Calculated properties

A neutral Ni-site vacancy (V_Ni) (next to 2 In, 6 Ni and 3 Sb) in hexagonal Bi1 In2 Ni6 Sb1 in P6̄m2, hexagonal (30-atom supercell, referenced to the pure elements) was studied in MACE-MPA-0 (machine-learned potential), where its defect formation enthalpy ΔHf equals 0.16 eV.
Within vdW-DF2, an orthorhombic Ge1 Rh1 Zr1(0 1 0) slab in Pnma, orthorhombic (6.0 Å thin film) is found to have a computed E_gap of 0.00 eV.
rhombohedral Al4 Co2 Ir1 in R3̄m, rhombohedral was studied in PET-OMat-S (machine-learned potential), where its polycrystalline shear modulus in the Voigt-Reuss-Hill approximation equals 82.68 GPa, its E_VRH equals 209.4 GPa, its C11 equals 278.7 GPa, its C12 equals 101.2 GPa, its C13 equals 82.72 GPa and its C33 equals 256.5 GPa.
Cd3Al2GaBi3Te3 in Cm was studied in HSE06, where its mixing energy relative to CdAlBiTe and CdGaBiTe in the R3m structure equals 1.306 meV per atom.
Ge substituting for In in InAl5Sb6 in P3m1 (1 in 4) was studied in LDA (remark: doubtful), where its net μ_spin per cell equals 0.383 Bohr magnetons and its maximum local spin moment equals 0.075 Bohr magnetons.
rhombohedral In3 Se8 Sn3 in R3̄m, rhombohedral was studied in r2SCAN+D3(BJ), where its density of states N(E) averaged over approximately EF ± 0.4 eV equals 0.377 states/eV per atom.
A neutral Ba-site vacancy (V_Ba) in tetragonal Ag3 Ba2 Ga1 In4 in P4̄m2, tetragonal (supercell of 30 atoms) was studied in r2SCAN, where its density of states N(E) averaged over approximately EF ± 0.4 eV equals 0.512 states/eV per atom.
Within PBEsol, hexagonal Al3 Mn1 Sc3 Si2 in P6̄2m, hexagonal (remark: not the ground state) is found to have a C13 of 77.77 GPa, a C33 of 178.6 GPa, a C44 of 103.0 GPa, a maximum local spin moment of 1.575 Bohr magnetons, a Voigt-Reuss-Hill Poisson ratio ν_VRH of 0.217 and an isotropic aggregate VP of 7.592 km s⁻¹.